Computed values

baddeleyite (ZrO2), H interstitial, charge +1, atom: Zr with 7 O at 2.04 to 2.25 Å, 2.7 Å from the defect
functional: r²SCAN
ground-state Bader charge of Zr: 2.67 e
Δq_Bader(Zr) relative to the pristine bulk: 0.01 e